Pd2Si [#189], vacancy-mediated bismuth diffusion, substitutional on the Pd site, paired with a Pd vacancy, chemical potentials limited by the elemental phases or spontaneous vacancy formation, competing compounds neglected; RPBE on r²SCAN geometries (remark: the same calculation in r2SCAN missed its lab check; diffusion in real samples may be far faster); diffusion activation energy at the equilibrium vacancy concentration under Pd-rich conditions 2.18 eV; diffusion activation energy at the equilibrium vacancy concentration under Si-rich conditions 1.19 eV